DFT results

r2SCAN meta-GGA gives LiPuO2 (P21/c) a volume of 14 Å³ per atom.

r2SCAN meta-GGA predicts that Ca3IrIn (Fmmm) has a volume of 27 Å³ per atom.

r2SCAN+rVV10 gives BaP2 (Pc) a volume of 27 Å³ per atom.

r2SCAN meta-GGA gives ScTa3Ru4 (Pmmm) a volume of 16 Å³ per atom.